{"compound": "C2H6Mg", "space_group": "P2_1/c", "method": "rVV10", "mean distance from the Mg site to its 2 nearest neighbours [Å]": 2.209}